We ran transition-state theory with Eckart tunneling on PW6B95-D3(BJ)//ωB97X-D3(BJ) on the gas-phase ligand exchange ScBr3 + SiH2I2 → ScBr2I + SiH2BrI (remark: not checked against measurements) and found that its log10 of the high-pressure-limit rate constant (cm³ molecule⁻¹ s⁻¹) at 100 °C is -16.3, its log10 of the high-pressure-limit rate constant (cm³ molecule⁻¹ s⁻¹) at 200 °C is -16.1, its log10 of the high-pressure-limit rate constant (cm³ molecule⁻¹ s⁻¹) at 300 °C is -15.9 and its log10 of the high-pressure-limit rate constant (cm³ molecule⁻¹ s⁻¹) at 400 °C is -15.8.

We ran transition-state theory with Eckart tunneling on ωB97M-V//ωB97X-D3(BJ) on the gas-phase protolysis SiH2Cl2 + HBr → SiH2BrCl + HCl (remark: this method missed its lab check on rates) and found that its log10 of the high-pressure-limit rate constant (cm³ molecule⁻¹ s⁻¹) at 100 °C is -33.3, its log10 of the high-pressure-limit rate constant (cm³ molecule⁻¹ s⁻¹) at 200 °C is -29.0, its log10 of the high-pressure-limit rate constant (cm³ molecule⁻¹ s⁻¹) at 300 °C is -26.1 and its log10 of the high-pressure-limit rate constant (cm³ molecule⁻¹ s⁻¹) at 400 °C is -24.1.

We ran transition-state theory with Eckart tunneling on r²SCAN-D4//ωB97X-D3(BJ) on the gas-phase reaction Zr(N(CH3)2)4 + Si2H6 → ZrH(N(CH3)2)3 + CH3N(CH3)SiH2SiH3 (remark: not checked against measurements) and found that its log10 of the high-pressure-limit rate constant (cm³ molecule⁻¹ s⁻¹) at 100 °C is -19.3, its log10 of the high-pressure-limit rate constant (cm³ molecule⁻¹ s⁻¹) at 200 °C is -18.6, its log10 of the high-pressure-limit rate constant (cm³ molecule⁻¹ s⁻¹) at 300 °C is -18.0 and its log10 of the high-pressure-limit rate constant (cm³ molecule⁻¹ s⁻¹) at 400 °C is -17.6.

When the gas-phase ligand exchange SiH(CH3)3 + SiH4 → SiH2(CH3)2 + SiH3CH3 is calculated with transition-state theory with Eckart tunneling on CCSD(T)//ωB97X-D3(BJ) (remark: not checked against measurements), the log10 of the high-pressure-limit rate constant (cm³ molecule⁻¹ s⁻¹) at 100 °C is -55.5, the log10 of the high-pressure-limit rate constant (cm³ molecule⁻¹ s⁻¹) at 200 °C is -46.6, the log10 of the high-pressure-limit rate constant (cm³ molecule⁻¹ s⁻¹) at 300 °C is -40.8 and the log10 of the high-pressure-limit rate constant (cm³ molecule⁻¹ s⁻¹) at 400 °C is -36.7.

We ran transition-state theory with Eckart tunneling on r²SCAN-D4//ωB97X-D3(BJ) on the gas-phase protolysis Ir(EtCp)(CO)2 + CH3OH → Ir(CH3O)(CO)2 + EtCpH (EtCpH: 1-ethylcyclopentadiene) (remark: the same calculation in ωB97M-V missed its lab check on rates; part of the path wasn't followed, so the barrier may be higher) and found that its log10 of the high-pressure-limit rate constant (cm³ molecule⁻¹ s⁻¹) at 100 °C is -27.1, its log10 of the high-pressure-limit rate constant (cm³ molecule⁻¹ s⁻¹) at 200 °C is -23.1, its log10 of the high-pressure-limit rate constant (cm³ molecule⁻¹ s⁻¹) at 300 °C is -20.9 and its log10 of the high-pressure-limit rate constant (cm³ molecule⁻¹ s⁻¹) at 400 °C is -19.8.

When the gas-phase ligand exchange IrCl3 + SiH3N(CH3)2 → Ir(N(CH3)2)Cl2 + SiH3Cl is calculated with transition-state theory with Eckart tunneling on ωB97M-V//ωB97X-D3(BJ) (remark: not checked against measurements; needs a change of spin, so may be far slower; overstated, as the saddle lies below the reactants; strong spin-orbit coupling is left out), the triplet-channel log₁₀[k∞(100 °C)/(cm³ molecule⁻¹ s⁻¹)] is -9.5, the triplet-channel log₁₀[k∞(200 °C)/(cm³ molecule⁻¹ s⁻¹)] is -9.5, the triplet-channel log₁₀[k∞(300 °C)/(cm³ molecule⁻¹ s⁻¹)] is -9.8 and the triplet-channel log₁₀[k∞(400 °C)/(cm³ molecule⁻¹ s⁻¹)] is -10.5.

When the reaction MoCl4(g) + Si2Cl6(g) → Mo(SiCl3)Cl3(g) + SiCl4(g) is calculated with transition-state theory with Eckart tunneling on PBE0-D3(BJ)//ωB97X-D3(BJ) (remark: not checked against measurements), the log10 of the high-pressure-limit rate constant (cm³ molecule⁻¹ s⁻¹) at 100 °C is -39.8, the log10 of the high-pressure-limit rate constant (cm³ molecule⁻¹ s⁻¹) at 200 °C is -34.6, the log10 of the high-pressure-limit rate constant (cm³ molecule⁻¹ s⁻¹) at 300 °C is -31.2 and the log10 of the high-pressure-limit rate constant (cm³ molecule⁻¹ s⁻¹) at 400 °C is -28.8.

When the gas-phase ligand exchange HfCl4 + BBr3 → HfBrCl3 + BBr2Cl is calculated with transition-state theory with Eckart tunneling on PBE0-D3(BJ)//ωB97X-D3(BJ) (remark: not checked against measurements), the log10 of the high-pressure-limit rate constant (cm³ molecule⁻¹ s⁻¹) at 100 °C is -15.8, the log10 of the high-pressure-limit rate constant (cm³ molecule⁻¹ s⁻¹) at 200 °C is -15.6, the log10 of the high-pressure-limit rate constant (cm³ molecule⁻¹ s⁻¹) at 300 °C is -15.5 and the log10 of the high-pressure-limit rate constant (cm³ molecule⁻¹ s⁻¹) at 400 °C is -15.4.